First-principles data

| Crystal | Symmetry | Case | Method | Result |
|---|---|---|---|---|
| Cr2AlTaSe6 | R3 | - | PBE | magnetization M 0.44 Bohr magnetons per atom |
| Sn3S4Se2 | - | sheet, +1% biaxial strain in its plane | PBE | calculated energy gap 1.11 eV |